Simulation summary

Q: What does RPBE on rescaled rev-vdW-DF2 geometries give for outward diffusion of O at the Al-terminated Al3Ta(110) surface (the most weakly bound atom of an adsorbed layer of 10.0 O atoms/nm² (7 per cell), with the others left on the surface, from its most stable site 2.15 to 5 Å deep to that up to 2.15 Å deep) (remark: not checked against measurements)?
A: The overall barrier (without zero-point energy) is 0.14 eV.

Q: What does HSE06 on r2SCAN geometries give for a Ga atom (bonded to 4 O; 3.51 Å from the defect) at interstitial H (charge +1; as a hydroxyl; nearest metals Ga at 2.3 Å, Zn at 2.6 Å, Ga at 2.9 Å, In at 3.1 Å and Ga at 3.2 Å) in amorphous phase of In-Ga-Zn-O with 2:2:1 cation stoichiometry (remark: such values missed their lab check; a learned potential made the glass; includes a lasting rearrangement of the glass)?
A: The quadrupole coupling C_Q of ⁷¹Ga is -17.7 MHz.

Task: estimate the HISS result for V_O with added N near the a-Al2O3/a-InGaZnO4 interface (2.0 Å into the amorphous Al2O3 from interface 2) (remark: one site in one model; a lower structure may be missing; not checked against measurements).
Answer: binding energy (positive if bound) relative to a free N atom (Fermi level at the CBM of amorphous InGaZnO4) 3.93 eV

Q: What does DD-PBE0 on HSE06 geometries give for a hafnium–vacancy defect pair (Hf_{In}–V_{Zn}) in InGaZnO4 (IGZO) [P2/m] (Ga and Zn ordered in rows, charge 0, spin 1/2, on the In site with 6 O at a mean 2.19 Å, about C1 symmetry, nucleus: O with 1 Ga at 1.89 Å and 1 Zn at 1.99 Å, with the most spin) (remark: this charge is never the stable one)?
A: The isotropic ¹⁷O hyperfine coupling a is -46.6 MHz, the axial ¹⁷O hyperfine coupling b (A∥ = a + 2b) is -128 MHz, the quadrupole coupling eQVzz/h of ¹⁷O is -13.9 MHz and the net spin on the atom (in its Voronoi cell) is 0.859 electrons.

Task: estimate the transition-state theory on optB88-vdW//r2SCAN+rVV10 result for the reaction Hf(OtBu)4 → Hf(OtBu)3* + OtBu* (Hf(OtBu)4 = tetrakis(tert-butoxo)hafnium) at a full inhibitor layer of ethanol (bound by EtOH → C2H5O* + ½ H2; 5.7 per nm²) on bare (0001) face of ruthenium (1.57 nm² cell, gas at 10 Pa) (remark: not checked against measurements; from a constrained structure, not a true saddle; the final products' energy is unknown; the inhibitors move aside, over an unknown barrier; with estimated vibrations).
Answer: log10 of the net rate per site in s⁻¹, ignoring competing reactions (150 °C) -37.1, log10 of the net rate per site in s⁻¹, ignoring competing reactions (250 °C) -31.0 and log10 of the net rate per site in s⁻¹, ignoring competing reactions (350 °C) -26.9

Q: What does DFT-HSE06 give for oxygen at the carbon position (O_{C}) in 4H-silicon carbide (4H polytype, hexagonal (h) C site, neutral, O relaxed off the site) (remark: from a small supercell, whose images affect the defect strongly)?
A: The on-site force constant of O (softest direction) is 8.4 eV/Å², the on-site force constant of O (intermediate direction) is 13.8 eV/Å² and the on-site force constant of O (stiffest direction) is 22.1 eV/Å².

Q: What does DD-PBE0 give for O-site N in amorphous In-Ga mixed oxide ([In]:[Ga] = 1:2) (at an O site originally bonded to Ga at 1.78 Å, In at 2.05 Å, In at 2.12 Å, Fermi level at the conduction band minimum, against ½N2 and ½O2) (remark: a learned potential made the glass; not checked against measurements, and a related check on crystals missed; one site in one model; includes a lasting rearrangement of the glass)?
A: The formation energy (charge +1) is 7.28 eV.

Task: estimate the HSE06 ΔSCF result for an O atom (bonded to 4 Hf at 2.07 to 2.42 Å; 4.0 Å from the defect's centre; 2.9 Å into the amorphous HfO2 from the interface) at a Si dangling bond (backed by three Si) with Sb in place of the Si (charge 0; 0.3 Å into the Si from the interface) in a stack of HfO2 on Si(001) (remark: atoms' shifts narrowly missed their lab check; one small model of the interface).
Answer: core-level O 1s binding-energy shift (relative to the same atom without the defect) -0.08 eV

Task: estimate the r2SCAN+rVV10 result for bare Ir(111) following bromine adsorption, 15.7 × 10¹⁴ cm⁻² Br added (0.76 nm² cell) (remark: a rebuilt layer, which a real surface needn't reach).
Answer: mean Bader charge (added Br bonded to 1 Ir) -0.26 e and mean Br-Ir bond length (added Br bonded to 1 Ir) 2.438 Å

Q: What does ωB97X-D3(BJ) give for gaseous HfPhCl3⁺ (doublet, cation of: trichloro(phenyl)hafnium)?
A: The Hf-C distance (center to ligand) is 2.335 Å, the Hf-Cl distance (center to ligand) is 2.288 Å, the smallest C-Hf-Cl angle is 104 degrees, the largest C-Hf-Cl angle is 105 degrees and the Cl-Hf-Cl angle is 114 degrees.

Q: What does B2GP-PLYP-D3(BJ)//ωB97X-D3(BJ) give for the gas-phase dissociative electron attachment e⁻ + InCl2(Me-amd) → InCl2 + Me-amd⁻ (Me-amd: N,N'-dimethylacetamidinato) (remark: not checked against measurements)?
A: The thermochemical threshold energy at 0 K is 1.90 eV.

Q: What does r2SCAN+rVV10 give for a free-standing (101) film of 8 cation layers cut from tetragonal (P42/nmc) Hf0.5Zr0.5O2 (indexed on a 3.6 × 3.6 × 5.2 Å cell, Hf and Zr in alternate planes, with 4 × (O replaced by 2 F) on each face per 45 Å² cell) (remark: not checked against measurements; the film left that phase as it relaxed, and what it became depends on the search)?
A: The change from the bulk in the spacing between cation layers 7 and 8 (counted from the face with the higher vacuum level) is 8.7 %.

Task: estimate the DFT (LDA) result for aluminum-doped ZrO2, monoclinic P21/c polymorph, 6.25% cation-site substitution, 1.56% of O sites vacant as compensation (clamped to the polar phase's (111) plane at +3% biaxial strain, in its own lowest orientation, one quasi-random Zr30Al2O63 cell) (remark: not checked against measurements).
Answer: mean static permittivity (at fixed strain) 21.9, static permittivity normal to the film (at fixed strain, with its long axis at about 55° to the film's normal, its twofold axis at about 55° to the film's normal and the normal within its obtuse angle) 20.0, mean optical permittivity 5.31, lowest principal static permittivity (at fixed strain) 17.9, middle principal static permittivity (at fixed strain) 21.8 and highest principal static permittivity (at fixed strain) 26.1

Task: estimate the r2SCAN+rVV10 result for the reaction Hf* + 4 Cl* + 2 NH3(g) → Hf vacancy + HfCl4(NH3)2(g) at a top Hf atom (originally bonded to 4 O and 3 Cl) on chlorinated (-111) facet of m-HfO2 carrying 9.2 Cl per square nanometre (1.31 nm² cell) (remark: not checked against measurements; includes the strain of a crowded layer; may include a rearrangement of the surface).
Answer: overall reaction energy per atom removed -0.55 eV

Task: estimate the r2SCAN-D4//ωB97X-D3(BJ) result for the gas-phase protolysis TaI5 + HCOOH → Ta(HCOO)I4 + HI (remark: the same calculation in ωB97M-V missed its lab check on transition metals' reaction enthalpies).
Answer: reaction enthalpy at 298 K -29.9 kJ/mol

Task: estimate the ωB97X-D3(BJ) result for gaseous AlMe(hfac)⁻ (singlet, anion of: (hexafluoroacetylacetonato)(methyl)aluminium) (remark: a ground state's spin is unsure).
Answer: Hirshfeld charge on the Al atom 0.71 e, Hirshfeld charge on the methyl ligand -0.20 e and Hirshfeld charge on the hexafluoroacetylacetonato ligand -1.5 e

Task: estimate the transition-state theory on ωB97M-V//r2SCAN+rVV10 result for MoO2Cl2 adsorbed on a full inhibitor layer of benzenethiol (bound by PhSH + OH* → C6H5S* + H2O; 2.7 per nm²), less one molecule per cell, on amorphous Al2O3 with 7.2 OH per nm² (1.11 nm² cell) (remark: not checked against measurements; one patch of a glass that a learned potential made; the slab has a lower form; with estimated vibrations).
Answer: Arrhenius activation energy of molecular desorption (400 °C) 1.12 eV, log10 of the rate constant of molecular desorption in s⁻¹ (250 °C) 6.5, log10 of the rate constant of molecular desorption in s⁻¹ (400 °C) 8.9 and log10 of the rate constant of molecular desorption in s⁻¹ (550 °C) 10.4

Task: estimate the transition-state theory on ωB97M-V//r2SCAN+rVV10 result for the reaction [C4H9O3P]H* + HfCp2Me2 → [C4H9O3P]Hf(C5H5)2Me* + CH4 (HfCp2Me2 = bis(cyclopentadienyl)dimethylhafnium) at a full inhibitor layer of butylphosphonic acid (bound by BuPO3H2 + OH* → PC4H10O3* + H2O; 3.4 per nm²) on amorphous SiO2 with 4.1×10¹⁴ OH/cm² (1.45 nm² cell, gas at 10 Pa) (remark: not checked against measurements; one patch of a glass that a learned potential made; the slab has a lower form; with estimated vibrations).
Answer: Arrhenius activation energy of the reaction from the adsorbed state (250 °C) 0.62 eV, log10 of the rate constant of the reaction from the adsorbed state in s⁻¹ (250 °C) 6.3, log10 of the reverse rate constant in s⁻¹ (250 °C) -7.0 and log10 of the reaction probability per collision (250 °C) -4.1

Q: What does r2SCAN+rVV10 give for a ferroelectric Pca2_1 ZrO2(111) film sandwiched between W-terminated WN(0001) electrodes under short-circuit conditions (6 cation planes thick, NiAs-type WN strained to fit the film, abrupt single-domain model, polarization counted from cubic fluorite) (remark: the same calculation in HSE06 missed its lab check)?
A: The electron barrier (interface that the polarization points away from) is 1.20 eV, the electron barrier (interface that the polarization points toward) is 1.81 eV, the hole barrier (interface that the polarization points away from) is 3.17 eV and the hole barrier (interface that the polarization points toward) is 2.56 eV.

Q: What does ωB97M-V with measured sublimation enthalpies and rev-vdW-DF2's formation energy of the solid give for the reaction Pt(acac)2(g) + 1/3 Si3H8(g) → PtSi(s) + 2 CH3C(O)CHCCH2(g) + 1/3 H2(g) + 2 H2O(g) (acac: acetylacetonate) (remark: this method missed its lab check)?
A: The reaction enthalpy at 298 K is -0.07 eV.

Q: What does r2SCAN-D4//ωB97X-D3(BJ) give for the gas-phase ion-pair formation e⁻ + ScCl2(OMe) → ScCl(OMe)⁺ + Cl⁻ + e⁻ (remark: not checked against measurements)?
A: The thermochemical threshold energy at 0 K is 7.95 eV.

Task: estimate the CCSD(T)//ωB97X-D3(BJ) result for the gas-phase dissociative electron attachment e⁻ + OPh → Ph⁻ + O (parent molecule: phenoxyl radical) (remark: not checked against measurements).
Answer: thermochemical threshold energy at 0 K 4.22 eV

Q: What does DFT-r2SCAN give for NiAl [Pm-3m] (in shear on (110) along [1-11], other stresses relaxed)?
A: The true shear stress (at 33.9% shear strain) is 9.47 GPa, the true shear stress (at 35% shear strain) is 9.44 GPa, the true shear stress (at 36.8% shear strain) is 9.18 GPa and the true shear stress (at 38.5% shear strain) is 8.96 GPa.

Task: estimate the harmonic transition-state theory on rev-vdW-DF2 result for AlClF* dissociation to AlCl* + F* on the IrAl(110) surface exposing both Al and Ir (remark: this method missed its lab check on barriers).
Answer: log10 of the forward rate constant in s⁻¹ (200 °C) 2.3, log10 of the forward rate constant in s⁻¹ (300 °C) 4.2, log10 of the forward rate constant in s⁻¹ (400 °C) 5.5 and log10 of the backward rate constant in s⁻¹ (300 °C, per site at unit coverages) 10.8